Computed values

Measurements on unstrained In2O3 (cubic, Ia-3) find an electron mass of 0.3 m_e. GGA-PBEsol gives corundum-type In2O3 [R-3c] (+3% uniaxial strain along [0001]) a conduction-band effective mass of 0.15 m_e.

GLLB-SC predicts that Mg4CBr4 [#139] has a conduction-band effective mass of 0.21 m_e.

GLLB-SC predicts that SnSiC2 [#156] has a conduction-band effective mass of 0.42 m_e.

rSCAN gives AlB3As4 [#215] (under biaxial strain of -1.5% in the (001) plane) a conduction-band effective mass of 0.31 m_e.